Computed values

Calculations on N on O's site next to interstitial Cu in alpha-Al2O3 (space group R-3c) (charge +1, spin 1/2, about C1 symmetry, nucleus: O with 4 Al at 1.91 to 2.08 Å and 1 Cu at 1.96 Å, 1.96 Å from the atom with the most spin) with DFT-HSE06 yield a ¹⁷O principal hyperfine coupling constant (smallest in magnitude) of -20.0 MHz, a principal component of A(¹⁷O) with the second-largest magnitude of -20.0 MHz, a ¹⁷O HFC principal value A$_{ii}$ (greatest in magnitude) of -52.0 MHz and a core spin-polarisation contribution to A$_{iso}$(¹⁷O) of 7.88 MHz.